At the r2SCAN+U level, CeMoO<sub>3</sub> (Pnma, #62) (remark: the magnetic order is undecided) shows a largest atomic moment of 1.67 μB, a magnetisation of 0.18 T and a lead of parallel spins over the best other order of -63 meV per magnetic atom.
According to DFT (r2SCAN), LaSbBr<sub>6</sub> (P3, #143) has a density of 4.44 g/cm³, an energy above competing phases of 32 meV/atom and a cohesive energy of 3.27 eV/atom.
At the DFT-PBE level, Ru<sub>2</sub>FeSi (Fm-3m, #225) shows a formation energy of -0.35 eV/atom.
According to DFT (r2SCAN), Ba<sub>2</sub>CdSb<sub>2</sub> (Ibam, #72) has a volume of 38.4 Å³/atom.